Calculated properties

Compound & Space group & Case & Functional & Remark & Result \\
\hline
GaAlNAs & P3m1 & - & PBE & - & enthalpy of formation -0.23 eV/atom \\
In2SeS & - & sheet, two layers, turned 180°, Se over S & PBE+D3(BJ) & - & cell length a 3.933 Å; mean nearest-neighbor separation 2.593 Å; thickness d from the bottommost to the topmost atom 14.22 Å; center-to-center interlayer distance 8.932 Å \\
HfZrGeSiS2 & Pmm2 & periodic 1/1 multilayer & PET-OMat-S (machine-learned potential) & - & bulk modulus B0 125 GPa \\
HfTiPd2Cd2Zn2 & Pmm2 & periodic 1/1 multilayer & PBEsol & - & theoretical density 9.929 g/cm³; mean nearest-neighbor separation 2.731 Å; cell length a 3.204 Å; b 4.598 Å; c-axis length 9.021 Å; average bond length from Ti to its 12 closest atoms 2.884 Å \\
Al3PAsSb & P3m1 & - & PBE & doubtful: it includes the strain energy of another functional's geometry & enthalpy of formation -0.37 eV/atom \\
Li2SrTaNbO7 & P4/mmm & periodic 2/2 multilayer & MS2 & doubtful: it includes the strain energy of another functional's geometry & enthalpy of formation -2.77 eV/atom \\
PbHfN2 & Ima2 & - & PBE & - & conduction-band effective mass 0.41 mₑ \\
1T-HfSe2 & P-3m1 & - & LDA & - & second-order elastic constant C44 14.94 GPa; ν (Hill average) 0.191 \\